Task: estimate the scalar-relativistic CCSD(T) result for an isolated pair of neutral P and Rh atoms (lowest electronic state found, relative to the separate atoms) (remark: not checked against measurements).
Answer: two-body interaction energy at 0.2 Å separation 12000.7 eV, two-body interaction energy at 0.25 Å separation 7357.3 eV, two-body interaction energy at 0.3 Å separation 4853.0 eV, two-body interaction energy at 0.35 Å separation 3383.0 eV, two-body interaction energy at 0.4 Å separation 2387.5 eV and two-body interaction energy at 0.45 Å separation 1703.6 eV

Task: estimate the scalar-relativistic PBE0 result for an isolated neutral Fe–Br atom pair (lowest potential curve found, separated-atom asymptote set to zero) (remark: not checked against measurements).
Answer: two-body interaction energy at 1.2 Å separation 41.44 eV, two-body interaction energy at 1.3 Å separation 25.43 eV, two-body interaction energy at 1.4 Å separation 15.11 eV, two-body interaction energy at 1.5 Å separation 8.348 eV, two-body interaction energy at 1.6 Å separation 3.914 eV and two-body interaction energy at 1.8 Å separation -0.801 eV

Task: estimate the scalar-relativistic MP2 result for an isolated pair of neutral Co and Ir atoms (lowest electronic state found, relative to the separate atoms) (remark: not checked against measurements; lacks spin-orbit coupling, which matters here).
Answer: two-body interaction energy at 1 Å separation 139.6 eV, two-body interaction energy at 1.1 Å separation 82.02 eV, two-body interaction energy at 1.2 Å separation 47.28 eV and two-body interaction energy at 2 Å separation -1.335 eV

Task: estimate the scalar-relativistic r²SCAN result for an isolated neutral Ca–Xe atom pair (lowest potential curve found, separated-atom asymptote set to zero) (remark: not checked against measurements).
Answer: two-body interaction energy at 3.25 Å separation 0.279 eV, two-body interaction energy at 3.5 Å separation 0.173 eV, two-body interaction energy at 3.75 Å separation 0.107 eV, two-body interaction energy at 4 Å separation 0.063 eV and two-body interaction energy at 4.4 Å separation 0.021 eV

Task: estimate the scalar-relativistic PBE0 result for an isolated pair of neutral Be and In atoms (lowest electronic state found, relative to the separate atoms) (remark: not checked against measurements).
Answer: two-body interaction energy at 0.4 Å separation 793.7 eV, two-body interaction energy at 0.45 Å separation 583.4 eV, two-body interaction energy at 0.5 Å separation 441.9 eV, two-body interaction energy at 0.6 Å separation 266.5 eV, two-body interaction energy at 0.7 Å separation 160.9 eV and two-body interaction energy at 0.8 Å separation 98.51 eV

Q: What does scalar-relativistic CCSD(T) give for an isolated pair of neutral B and Au atoms (lowest electronic state found, relative to the separate atoms) (remark: not checked against measurements)?
A: The two-body interaction energy at 0.2 Å separation is 6267.5 eV, the two-body interaction energy at 0.25 Å separation is 3861.9 eV, the two-body interaction energy at 0.3 Å separation is 2539.1 eV, the two-body interaction energy at 0.35 Å separation is 1723.6 eV, the two-body interaction energy at 0.4 Å separation is 1201.0 eV and the two-body interaction energy at 0.45 Å separation is 860.6 eV.

Task: estimate the scalar-relativistic CCSD(T) result for an isolated pair of neutral F and Sc atoms (lowest electronic state found, relative to the separate atoms) (remark: not checked against measurements).
Answer: two-body interaction energy at 0.4 Å separation 865.8 eV, two-body interaction energy at 0.45 Å separation 642.7 eV, two-body interaction energy at 0.5 Å separation 472.9 eV, two-body interaction energy at 0.6 Å separation 254.2 eV, two-body interaction energy at 0.7 Å separation 140.6 eV and two-body interaction energy at 0.8 Å separation 81.12 eV

Task: estimate the scalar-relativistic ωB97M-V result for the isolated neutral Cs–Cs diatomic system (lowest potential curve found, separated-atom asymptote set to zero) (remark: not checked against measurements).
Answer: two-body interaction energy at 1.4 Å separation 98.75 eV, two-body interaction energy at 1.5 Å separation 73.70 eV, two-body interaction energy at 1.6 Å separation 55.34 eV, two-body interaction energy at 1.8 Å separation 29.87 eV, two-body interaction energy at 2 Å separation 16.36 eV and two-body interaction energy at 2.2 Å separation 8.995 eV

Task: estimate the scalar-relativistic MP2 result for an isolated neutral Kr–In atom pair (lowest potential curve found, separated-atom asymptote set to zero) (remark: not checked against measurements).
Answer: two-body interaction energy at 2.6 Å separation 0.734 eV, two-body interaction energy at 2.8 Å separation 0.346 eV, two-body interaction energy at 3 Å separation 0.143 eV, two-body interaction energy at 3.25 Å separation 0.024 eV and two-body interaction energy at 3.5 Å separation -0.022 eV

Task: estimate the scalar-relativistic LDA result for an isolated neutral Be–Bi atom pair (lowest potential curve found, separated-atom asymptote set to zero) (remark: not checked against measurements; lacks spin-orbit coupling, which matters here).
Answer: two-body interaction energy at 0.8 Å separation 126.9 eV, two-body interaction energy at 0.9 Å separation 80.35 eV, two-body interaction energy at 1 Å separation 52.13 eV, two-body interaction energy at 1.1 Å separation 34.41 eV, two-body interaction energy at 1.2 Å separation 22.91 eV and two-body interaction energy at 1.3 Å separation 15.23 eV

Q: What does scalar-relativistic LDA give for an isolated pair of neutral Ag and Bi atoms (lowest electronic state found, relative to the separate atoms) (remark: not checked against measurements; lacks spin-orbit coupling, which matters here)?
A: The two-body interaction energy at 1.2 Å separation is 138.5 eV, the two-body interaction energy at 1.3 Å separation is 89.24 eV, the two-body interaction energy at 1.4 Å separation is 57.04 eV, the two-body interaction energy at 1.5 Å separation is 35.97 eV, the two-body interaction energy at 1.6 Å separation is 22.29 eV and the two-body interaction energy at 1.8 Å separation is 7.576 eV.

Q: What does scalar-relativistic PBE0 give for an isolated neutral Ar–Hf atom pair (lowest potential curve found, separated-atom asymptote set to zero) (remark: not checked against measurements; lacks spin-orbit coupling, which matters here)?
A: The two-body interaction energy at 2.8 Å separation is 0.324 eV, the two-body interaction energy at 3 Å separation is 0.224 eV, the two-body interaction energy at 3.25 Å separation is 0.126 eV and the two-body interaction energy at 3.5 Å separation is 0.063 eV.

Q: What does scalar-relativistic ωB97M-V give for an isolated pair of neutral Cl atoms (lowest electronic state found, relative to the separate atoms) (remark: not checked against measurements)?
A: The two-body interaction energy at 1.6 Å separation is 0.515 eV, the two-body interaction energy at 1.8 Å separation is -2.094 eV and the two-body interaction energy at 2 Å separation is -2.612 eV.

Q: What does scalar-relativistic r²SCAN give for an isolated neutral N–Ca atom pair (lowest potential curve found, separated-atom asymptote set to zero) (remark: not checked against measurements)?
A: The two-body interaction energy at 0.1 Å separation is 10340.1 eV, the two-body interaction energy at 0.125 Å separation is 7264.0 eV, the two-body interaction energy at 0.15 Å separation is 5363.1 eV, the two-body interaction energy at 0.2 Å separation is 3174.4 eV, the two-body interaction energy at 0.25 Å separation is 2000.4 eV and the two-body interaction energy at 0.3 Å separation is 1325.6 eV.

Q: What does scalar-relativistic CCSD(T) give for an isolated neutral O–Sr atom pair (lowest potential curve found, separated-atom asymptote set to zero) (remark: not checked against measurements)?
A: The two-body interaction energy at 1.6 Å separation is -2.041 eV.

Q: What does scalar-relativistic LDA give for an isolated pair of neutral In and Ba atoms (lowest electronic state found, relative to the separate atoms) (remark: not checked against measurements)?
A: The two-body interaction energy at 0.35 Å separation is 9783.8 eV, the two-body interaction energy at 0.4 Å separation is 6840.3 eV, the two-body interaction energy at 0.45 Å separation is 4914.8 eV, the two-body interaction energy at 0.5 Å separation is 3618.5 eV, the two-body interaction energy at 0.6 Å separation is 2010.7 eV and the two-body interaction energy at 0.7 Å separation is 1184.6 eV.

Task: estimate the scalar-relativistic ωB97M-V result for an isolated pair of neutral Ti and Pt atoms (lowest electronic state found, relative to the separate atoms) (remark: not checked against measurements; lacks spin-orbit coupling, which matters here).
Answer: two-body interaction energy at 1 Å separation 142.3 eV, two-body interaction energy at 1.1 Å separation 86.37 eV, two-body interaction energy at 1.2 Å separation 52.20 eV, two-body interaction energy at 1.3 Å separation 30.78 eV, two-body interaction energy at 1.4 Å separation 17.14 eV and two-body interaction energy at 1.5 Å separation 8.720 eV

Task: estimate the scalar-relativistic LDA result for an isolated neutral B–Ge atom pair (lowest potential curve found, separated-atom asymptote set to zero) (remark: not checked against measurements).
Answer: two-body interaction energy at 0.35 Å separation 922.4 eV, two-body interaction energy at 0.4 Å separation 666.8 eV, two-body interaction energy at 0.45 Å separation 483.0 eV, two-body interaction energy at 0.5 Å separation 351.1 eV, two-body interaction energy at 0.6 Å separation 192.3 eV and two-body interaction energy at 0.7 Å separation 111.8 eV

Q: What does scalar-relativistic LDA give for an isolated neutral Cu–Zr atom pair (lowest potential curve found, separated-atom asymptote set to zero) (remark: not checked against measurements)?
A: The two-body interaction energy at 0.25 Å separation is 11693.5 eV, the two-body interaction energy at 0.3 Å separation is 7513.5 eV, the two-body interaction energy at 0.35 Å separation is 5027.7 eV, the two-body interaction energy at 0.4 Å separation is 3503.0 eV, the two-body interaction energy at 0.45 Å separation is 2492.3 eV and the two-body interaction energy at 0.5 Å separation is 1819.5 eV.

Q: What does scalar-relativistic ωB97M-V give for an isolated neutral Pt–Au atom pair (lowest potential curve found, separated-atom asymptote set to zero) (remark: not checked against measurements; lacks spin-orbit coupling, which matters here)?
A: The two-body interaction energy at 1.2 Å separation is 139.4 eV, the two-body interaction energy at 1.3 Å separation is 89.85 eV, the two-body interaction energy at 1.4 Å separation is 57.44 eV, the two-body interaction energy at 1.5 Å separation is 36.34 eV, the two-body interaction energy at 1.6 Å separation is 22.58 eV and the two-body interaction energy at 1.8 Å separation is 7.574 eV.

Q: What does scalar-relativistic PBE0 give for an isolated neutral B–Bi atom pair (lowest potential curve found, separated-atom asymptote set to zero) (remark: not checked against measurements; lacks spin-orbit coupling, which matters here)?
A: The two-body interaction energy at 0.8 Å separation is 146.1 eV, the two-body interaction energy at 0.9 Å separation is 91.49 eV, the two-body interaction energy at 1 Å separation is 58.40 eV, the two-body interaction energy at 1.1 Å separation is 37.51 eV, the two-body interaction energy at 1.2 Å separation is 23.86 eV and the two-body interaction energy at 1.3 Å separation is 14.74 eV.

Q: What does scalar-relativistic Hartree-Fock give for an isolated pair of neutral N and Pb atoms (lowest electronic state found, relative to the separate atoms) (remark: not checked against measurements)?
A: The two-body interaction energy at 0.5 Å separation is 929.6 eV, the two-body interaction energy at 0.6 Å separation is 522.6 eV and the two-body interaction energy at 0.7 Å separation is 306.4 eV.

Task: estimate the scalar-relativistic r²SCAN result for an isolated pair of neutral Li and W atoms (lowest electronic state found, relative to the separate atoms) (remark: not checked against measurements; lacks spin-orbit coupling, which matters here).
Answer: two-body interaction energy at 2.2 Å separation -0.733 eV

Task: estimate the scalar-relativistic MP2 result for an isolated neutral Li–Fe atom pair (lowest potential curve found, separated-atom asymptote set to zero) (remark: not checked against measurements).
Answer: two-body interaction energy at 0.3 Å separation 704.5 eV, two-body interaction energy at 0.35 Å separation 475.8 eV, two-body interaction energy at 0.4 Å separation 333.5 eV, two-body interaction energy at 0.45 Å separation 241.7 eV, two-body interaction energy at 0.5 Å separation 180.0 eV and two-body interaction energy at 0.6 Å separation 104.7 eV

Q: What does scalar-relativistic LDA give for an isolated pair of neutral Y and Sn atoms (lowest electronic state found, relative to the separate atoms) (remark: not checked against measurements)?
A: The two-body interaction energy at 2.2 Å separation is -0.723 eV, the two-body interaction energy at 2.4 Å separation is -2.006 eV and the two-body interaction energy at 2.6 Å separation is -2.668 eV.

Q: What does scalar-relativistic MP2 give for an isolated pair of neutral Cd and Bi atoms (lowest electronic state found, relative to the separate atoms) (remark: not checked against measurements)?
A: The two-body interaction energy at 0.9 Å separation is 546.9 eV, the two-body interaction energy at 1 Å separation is 349.9 eV and the two-body interaction energy at 1.1 Å separation is 225.7 eV.

Q: What does scalar-relativistic CCSD(T) give for an isolated neutral C–Pt atom pair (lowest potential curve found, separated-atom asymptote set to zero) (remark: not checked against measurements; lacks spin-orbit coupling, which matters here)?
A: The two-body interaction energy at 1.4 Å separation is -3.707 eV and the two-body interaction energy at 1.5 Å separation is -5.726 eV.

Q: What does scalar-relativistic ωB97M-V give for an isolated pair of neutral Cl and Ba atoms (lowest electronic state found, relative to the separate atoms) (remark: not checked against measurements)?
A: The two-body interaction energy at 0.6 Å separation is 959.1 eV, the two-body interaction energy at 0.7 Å separation is 580.7 eV, the two-body interaction energy at 0.8 Å separation is 377.8 eV, the two-body interaction energy at 0.9 Å separation is 256.1 eV, the two-body interaction energy at 1 Å separation is 176.8 eV and the two-body interaction energy at 1.1 Å separation is 122.5 eV.

Q: What does scalar-relativistic ωB97M-V give for an isolated neutral H–He atom pair (lowest potential curve found, separated-atom asymptote set to zero) (remark: not checked against measurements)?
A: The two-body interaction energy at 0.07 Å separation is 308.4 eV, the two-body interaction energy at 0.1 Å separation is 187.8 eV, the two-body interaction energy at 0.15 Å separation is 100.1 eV, the two-body interaction energy at 0.2 Å separation is 60.26 eV, the two-body interaction energy at 0.25 Å separation is 39.04 eV and the two-body interaction energy at 0.35 Å separation is 19.20 eV.

Task: estimate the scalar-relativistic ωB97M-V result for an isolated neutral Rh–Pd atom pair (lowest potential curve found, separated-atom asymptote set to zero) (remark: not checked against measurements).
Answer: two-body interaction energy at 0.8 Å separation 560.4 eV, two-body interaction energy at 0.9 Å separation 331.0 eV, two-body interaction energy at 1 Å separation 201.8 eV, two-body interaction energy at 1.1 Å separation 126.3 eV, two-body interaction energy at 1.2 Å separation 80.37 eV and two-body interaction energy at 1.3 Å separation 50.63 eV

Task: estimate the scalar-relativistic CCSD(T) result for an isolated neutral Mo–In atom pair (lowest potential curve found, separated-atom asymptote set to zero) (remark: not checked against measurements).
Answer: two-body interaction energy at 1.5 Å separation 31.17 eV, two-body interaction energy at 1.8 Å separation 8.924 eV, two-body interaction energy at 2 Å separation 3.585 eV, two-body interaction energy at 2.2 Å separation 0.937 eV, two-body interaction energy at 2.4 Å separation -0.253 eV and two-body interaction energy at 2.6 Å separation -0.930 eV

Task: estimate the scalar-relativistic ωB97M-V result for an isolated neutral Os–Pt atom pair (lowest potential curve found, separated-atom asymptote set to zero) (remark: not checked against measurements).
Answer: two-body interaction energy at 0.45 Å separation 7773.5 eV, two-body interaction energy at 0.5 Å separation 5430.4 eV, two-body interaction energy at 0.6 Å separation 2768.1 eV, two-body interaction energy at 0.7 Å separation 1525.0 eV, two-body interaction energy at 0.8 Å separation 875.5 eV and two-body interaction energy at 0.9 Å separation 516.4 eV